Within HSE06, interstitial H (H_i) diffusion in aluminum nitride (AlN) (path: the lowest for long-range travel within one plane, charge +1) (remark: a rival form or path lies close; not checked against measurements) is found to have a lowest principal component of the activation elastic dipole tensor, transition state minus the orientation average of the ground state (positive if the crystal expands) of -11.9 eV, an intermediate principal component of the activation elastic dipole, saddle point minus orientation-averaged ground state (positive if it expands the crystal) of -2.7 eV and a highest principal value of the activation elastic dipole tensor (saddle point minus orientation-averaged ground state, positive for expansion) of -1.2 eV. gaseous WO2F (10 Pa in a N2 background of 100 Pa) was studied in unimolecular rate theory on CCSD(T)//PBE0-D3(BJ) (remark: the same calculation in ωB97M-V missed its lab check on main-group rates), where its decadic logarithm of the maximum total rate coefficient for single-step unimolecular decomposition in s⁻¹ at 100 °C equals -67.1, its decadic logarithm of the maximum total rate coefficient for single-step unimolecular decomposition in s⁻¹ at 200 °C equals -50.1, its decadic logarithm of the maximum total rate coefficient for single-step unimolecular decomposition in s⁻¹ at 300 °C equals -39.2 and its decadic logarithm of the maximum total rate coefficient for single-step unimolecular decomposition in s⁻¹ at 400 °C equals -31.5. Interstitial H neighboring interstitial Fe in silicon (Si) (charge +2, spin 3/2, about Cs symmetry, nucleus: Si with 4 Si at 2.36 to 2.41 Å and 1 Fe at 2.77 Å, 2.77 Å from the atom with the most spin, mean of 2 alike) was studied in HSE06 (remark: the isotropic part lacks core polarization), where its ²⁹Si isotropic hf coupling (Axx + Ayy + Azz)/3 equals -5.01 MHz and its anisotropic HF interaction constant b for ²⁹Si (defined by A∥ = a + 2b) equals -0.32 MHz. Within TASK, near-interfacial V_O defect with one H atom added, a-Al2O3 on a-InGaZn4O7 (0.7 Å from interface 1 on the amorphous Al2O3 side) (remark: one site in one model; the passivant doesn't stay bonded at the defect; includes a wider rearrangement of the stack; its depth differs with its charge; the same calculation in HSE06 missed its lab check) is found to have a trap energy ET − EV for the +3/+1 transition, with respect to the a-InGaZn4O7 valence band of 2.00 eV. The reaction O-[C6H12BO2]* + MoO2Cl2 → O-MoOCl2(O[C6H12BO2])* at a full inhibitor layer of pinacolborane (bound by HBpin + H* → BC6H12O2* + H2; 2.8 per nm²), less one molecule per cell, on amorphous SiO2 film surface with an areal OH density of 4.1/nm² (surface cell area 1.45 nm², p = 10 Pa) was studied in transition-state theory on rev-vdW-DF2//r²SCAN+rVV10 (remark: not checked against measurements; one patch of a glass that a learned potential made; the slab has a lower form; with estimated vibrations), where its log10 of the surface reaction rate constant relative to the adsorbed state, k in s⁻¹, T = 400 °C equals 1.1. Within ωB97M-V/SMD//B3LYP-D4, the first transition state in the aqueous cleavage of the Si-O bond of Si(OSiH3)2(SiH3)-OSiH3 (a cluster model of silicon's native oxide) by water (3 further explicit waters, in pure water, associative path; at this point: Si-O forms and 2 H transfers) is found to have a WBI of the Si–O bond to the leaving group of 0.63, an IAO partial charge of the central Si of 1.49 e, a q_IAO(leaving O) of -0.99 e and a Wiberg index of the developing Si···O bond of 0.52. Within GGA-PBEsol, paired Re and Al vacancies in Re2Al in I4/mmm, No. 139 (remark: not checked against measurements) is found to have a pairing energy for Al vacancy and Re vacancy (isolated defects minus complex) of 0.08 eV. The ligand transfer F* + Si(CH3)4 → CH3* + SiF(CH3)3, which hands CH3 to a top Hf atom (originally bonded to 6 F) on amorphous HfF4 model (periodic surface cell, 1.39 nm² in area) was studied in rev-vdW-DF2//r²SCAN+rVV10 (remark: r2SCAN+rVV10 missed its lab check on barriers; one site of one small amorphous model; the barrier may be largely the molecule's release from another site), where its energy barrier from the adsorbed state equals 1.31 eV, its energy of the TS referenced to the separated reactants equals 0.94 eV, its backward barrier from the adsorbed product state equals 1.02 eV and its effective barrier including desorption, defined as the largest rise from any state to a later state equals 1.31 eV. Within HSE06, Heusler Cu2ScAl (remark: not checked against measurements) is found to have a SF, summed over both spins of 22.8 Å⁻², a vF (Fermi-surface average) of 7.79 ×10⁵ m/s and a density of states at the Fermi level of 0.289 states/(eV atom). Within HSE06, Cr at the Ga position in beta-gallium oxide in C2/m, No. 12 (Ga_oct site, q = 0, total spin moment 3 μB per defect) is found to have a separation between the chromium atom and each of its 3 nearest oxygen atoms of 1.96 Å, a Cr–O stretching force constant for the 3 nearest O neighbors of 6.6 eV/Å², an interatomic distance r(Cr–O) to the 4th closest O atom of 2.00 Å, a bond-stretching force constant k between Cr and its 4th closest O atom of 5.1 eV/Å², a d(Cr–O) for the 5th–6th nearest O atoms of 2.04 Å and a k_stretch(Cr–O) for the 5th–6th nearest O of 3.4 eV/Å². the aqueous cleavage of the Al-F bond of AlF2(H2O)3-F by F⁻ (1 M etchant, 3 more waters treated explicitly, bond from the metal to the incoming group forms first) was studied in ωB97M-V/SMD//B3LYP-D4 (remark: this method missed its lab check; ωB97M-V's barriers on metals are below measured ones), where its gas-phase electronic energy component of the Gibbs free energy of activation at 25 °C equals 110.7 kJ mol⁻¹, its continuum solvation term of the activation Gibbs energy ΔG‡ at 25 °C equals -64.4 kJ mol⁻¹, its zero-point correction to the Gibbs free energy barrier at 25 °C equals -3.2 kJ mol⁻¹, its thermal correction to ΔH‡ at 25 °C (ZPE not included) equals -2.3 kJ mol⁻¹ and its entropy term (-TΔS) of the free energy barrier at 25 °C equals 4.9 kJ mol⁻¹. Tetrakis(dimethylamido)hafnium adsorbed on a full inhibitor layer of (dimethylamino)trimethylsilane (bound by SiMe3(NMe2) + H* → SiC3H9* + C2H7N; 3.4 per nm²), less one molecule per cell, on amorphous TiO2 film surface with an areal OH density of 4.1/nm² (1.46 nm² of surface per supercell) was studied in rev-vdW-DF2//r²SCAN+rVV10 (remark: not checked against measurements; one patch of a glass that a learned potential made), where its ΔE_ads for the molecularly adsorbed state (negative = stable) equals -0.81 eV. A surface Ru atom (bonded to H and 9 Ru, and to C of the adsorbate; level with the adsorbate-free surface's top heavy atom; one of 2 alike) beside reacted SiMe3F (split into C2H6FSi (on Ru) and CH3 (on Ru)) on adsorbate-free Ru(0001) (surface coverage 0.99 nm⁻²) was studied in PBEsol ΔSCF on r²SCAN+rVV10 geometries (remark: its lab check passed, but had no case like this; other products may be lower), where its BE(Ru 3d5/2) relative to the Fermi edge with single-line experimental calibration equals 279.80 eV and its Ru 3d5/2 CLS relative to the substrate component equals -0.19 eV. Within r²SCAN+rVV10, a surface Mo atom (bonded to 10 Mo, and to 2 C of the adsorbate; level with the adsorbate-free surface's top heavy atom) beside the adsorbed product of the step Mo(CO)6 → Mo(CO)5* + CO* on bare Mo(110) (coverage 0.89 per nm²) (remark: the product may have lower forms) is found to have a lower end of the Mo–Mo bond-length range of 2.65 Å, a longest Mo–Mo bond length of 3.35 Å, a min. Mo-C bond length (C in adsorbate) of 2.09 Å and a maximum Mo–C bond distance to the adsorbate of 2.35 Å. CH3N(C)CH2CNCH3* + O* → CH3N(C)CH2CNCH2* + OH* on Ni(111) was studied in optB88-vdW//rev-vdW-DF2 (remark: not checked against measurements), where its reaction energy at infinite separation of the adsorbed species equals 0.69 eV. the Fe(CO)4 + F channel of gas-phase FeF(CO)4 dissociation was studied in B2GP-PLYP-D3(BJ)//ωB97X-D3(BJ) (remark: not checked against measurements; a ground state's spin is unsure; spin-contaminated), where its bond cleavage energy at 0 K equals 3.76 eV. interstitial O at the coincidence interface of C54 TiSi2(001) with two sheets of graphene (one solute atom per 0.59 nm², matched at 1:4 surface cells, rotated by 0.1°, graphene strained by -2.8% and -3.4%, with a the shortest axis and c the longest) was studied in RPBE+D4 (remark: the same calculation in r2SCAN missed its lab check; an idealized interface, with no sites tried inside the graphene), where its effect of solute on work of separation, per solute atom, Rice-Wang (positive = cohesion-enhancing, negative = embrittling), TiSi2-side fracture surface carrying the solute equals -0.32 eV. An O atom (bonded to H, and to Ti of the surface) of intact adsorbed OH on bare TiSi2 (001) substrate (C54 phase) (surface coverage 0.64 nm⁻²) was studied in r²SCAN on r²SCAN+rVV10 geometries (remark: the thin slab distorts; the surface is metastable, as it has a lower form), where its O Bader charge (ground state) equals -1.25 e, its Bader charge of O with the core hole (hole charge included) equals -0.80 e and its change in adsorbate Bader electron population from the ground state to the core-hole state (overestimates electron transfer) equals 0.40. The reaction Hf-O + H2O → Hf-OH + H-O of one molecule with one Hf-O bond in amorphous-phase HfO2 (for one 2.2 Å bond chosen as representative, with 6 O around the Hf under attack and 4 Hf around the leaving O, at 99°, 102° and 105° to the bond) was studied in transition-state theory on r²SCAN+rVV10 (remark: not checked against measurements; a learned potential made the glass; other bonds change too; includes the molecule's move from another atom, where it may react more easily; rough, as the saddle's unstable mode wasn't resolved; the attacked bond doesn't fully break; a higher saddle may lie on the way; no tunnelling or back reaction), where its log10 of the attempt frequency in s⁻¹ at 25 °C, including the zero-point energy factor equals 13.8, its log10 of the attempt frequency in s⁻¹ at 400 °C, including the zero-point energy factor equals 13.4 and its log10 of the attempt frequency in s⁻¹ at 900 °C, including the zero-point energy factor equals 13.3. Within r²SCAN, interstitial H neighboring N at the O position in monoclinic zirconia (charge +2, at a 3-fold site of O, C1 symmetry, local vibrational mode: the 3rd highest of 3, mainly a stretch of O-N) (remark: its lab check passed, but had no case like this) is found to have a harmonic frequency of 888 1/cm, an ω_harm (defect H → D) of 883 1/cm, a harmonic vibrational frequency with the defect's ¹⁴N replaced by ¹⁵N of 873 1/cm and an ω_harm (¹⁶O→¹⁸O, one O at 1.48 Å from defect N) of 867 1/cm. Within r²SCAN, ZrO2 (polar orthorhombic Pca2₁) doped with Co on 3.12% of the cation sublattice and charge-balanced by vacancies on 1.56% of O sites (fully relaxed, single Zr31CoO63 SQS) (remark: not checked against measurements) is found to have a mean optical dielectric constant of 5.01. The reaction O-H* + MoO2Br2 → O-MoO2Br* + HBr at a full inhibitor layer of (dimethylamino)trimethylsilane (bound by SiMe3(NMe2) + H* → SiC3H9* + C2H7N; 2.7 per nm²), less one molecule per cell, on amorphous Al2O3 film surface with an areal OH density of 7.2/nm² (1.11 nm² of surface per supercell) was studied in rev-vdW-DF2//r²SCAN+rVV10 (remark: not checked against measurements; one patch of a glass that a learned potential made; the slab has a lower form), where its transition-state energy referenced to the reactants at infinite separation equals -0.59 eV, its reaction barrier from the adsorbed state equals 0.63 eV, its TS energy on the inhibited surface relative to that on the uninhibited surface, each at its best site equals 0.17 eV, its ΔE_rxn (separated reactants → adsorbed products) equals -0.79 eV and its E(separated products) − E(separated reactants) equals -0.44 eV. Within ωB97M-V//ωB97X-D3(BJ), the dissociation of Sn(NH2)4⁺ into Sn(NH2)3 and NH2⁺ in the gas phase (remark: not checked against measurements) is found to have a dissociation energy D_0 of 5.83 eV. Within r²SCAN with HSE06 band edges, Al at the Si position in sinoite (disilicon dinitride oxide) (remark: a further charge may be stable; this method missed its lab check) is found to have a max. stable charge state q of 0.00 e and a minimum stable charge state of -1 e. Within ωB97M-V//ωB97X-D3(BJ), gaseous TaClBr2⁻ (quartet, anion of: dibromochlorotantalum) is found to have an electronic spin-state splitting E_doublet − E_quartet of 0.21 eV. Within B2GP-PLYP-D3(BJ)//ωB97X-D3(BJ), the gas-phase dissociative ionization e⁻ + AlMe(OEt) → Al(OEt) + CH3⁺ + 2 e⁻ (remark: not checked against measurements) is found to have a thermochemical threshold at 0 K of 11.12 eV. Within r²SCAN, an In atom (neighbours O at 2.05, 2.13, 2.17 and 2.20 Å; H at 1.82 Å; nearest metal In at 3.24 Å; 1.82 Å from the defect) at interstitial H (charge -1; as H on metal; nearest metals In at 1.8 Å, In at 2.0 Å, In at 2.5 Å, In at 3.3 Å and In at 3.7 Å) in In2O3 with an amorphous structure (remark: such values missed their lab check, which had only other elements; a learned potential made the glass; usually not the lowest form at this charge; the sign means little, as η is near 1) is found to have a C_Q (e²qQ/h) of ¹¹⁵In of -132 MHz and a quadrupolar asymmetry of 0.91. Within rev-vdW-DF2, SiH2OC(CH3)(CHC(CH3)(O))* → SiHOC(CH3)(CHC(CH3)(O))* + H* on Co/Si-terminated CoSi2(110) (remark: not checked against measurements) is found to have a reaction energy at infinite separation of the adsorbed species of 0.14 eV. the aqueous half-reaction [RuF(OH)4(H2O)]⁻ + e⁻ ⇌ [RuF(OH)4(H2O)]²⁻ was studied in ωB97M-V/C-PCM//B3LYP-D4 with no outer waters and a literature proton hydration energy (remark: the same calculation in ωB97M-V/SMD missed its lab check), where its E°_red (vs. SHE) equals -0.55 V. Within optB88-vdW//rev-vdW-DF2, CHNH2* -> CHNH* + H* on δ-Ni2Si(100) with Ni termination, in the b < a < c setting (remark: the same calculation in rev-vdW-DF2 missed its lab check) is found to have a barrier height from the adsorbed reactant to the transition state of 0.91 eV. the aqueous conversion of [Ru(NO3)(H2O)5]⁺ (octahedral, singlet, ligand bound by 1 O) to [Ru(NO3)(H2O)4]⁺ (octahedral, singlet, ligand bound by 2 O) (balanced by liquid water; ligand, in any protonation state: nitrate) was studied in ωB97M-V/SMD//B3LYP-D4 with no outer waters (remark: not checked against measurements), where its ΔG° at 25 °C equals 17.5 kJ mol⁻¹. Within HSE06, Sb on P's site in zinc-blende BP in F-43m is found to have a single stable charge state of the dopant of 0.00 e.